First-principles data

## bare Co(0001) slab, reaction Ru(tmm)(CO)3 → C7H5O3Ru* + H* (by C-H scission; Ru(tmm)(CO)3 = tricarbonyl(trimethylenemethane)ruthenium) at a full inhibitor layer of aniline (bound by aniline → C6H6N* + ½ H2; 2.0 per nm²), less one molecule per cell,, 1.47 nm² supercell
rev-vdW-DF2//r2SCAN+rVV10 results
remark: not checked against measurements; other bonds change too; the inhibitors move aside, over an unknown barrier; the top may be a constrained point on the way into the layer
E_TS − E(separated reactants): 0.04 eV
change in transition-state energy due to the inhibitor (inhibited − uninhibited, most favorable site on each): 2.23 eV

## amorphous Si2N2O with 1.7 NH2, 3.4 OH and 3.4 NH per nm², reaction O-[C3H9Si]* + MoCl5 → O-MoCl4* + [C3H9Si]Cl at a full inhibitor layer of (dimethylamino)trimethylsilane (bound by SiMe3(NMe2) + H* → SiC3H9* + C2H7N; 2.5 per nm²), 1.18 nm² cell
optB88-vdW//r2SCAN+rVV10 results
remark: not checked against measurements; from a constrained structure, not a true saddle; its edge-sharing tetrahedra may be unusually reactive; one patch of a glass that a learned potential made; the slab has a lower form
E_TS − E(separated reactants): 1.27 eV
activation energy E_a referenced to the adsorbed state: 2.02 eV